Simulation summary

Pt_3 on Ru(0001)-(2×2)-O (0.25 ML, hcp sites) (unreacted adsorbed state) was studied in RPBE (remark: the same calculation in r2SCAN+rVV10 missed its lab check), where its energy of the heaped or upright form less the flat-lying form equals 0.86 eV.